Calculated properties

r2SCAN+SOC run on La2RuAgC [P4/mmm], Mg substituting for Ag, 1 in 6 finished: ΔE_sub = 0.44 eV